Simulation summary

When tetragonal Zn5Be3Te8 (space group P-4, tetragonal) is calculated with HSE06 hybrid DFT, the magnetization M is 0.00 μ_B/atom.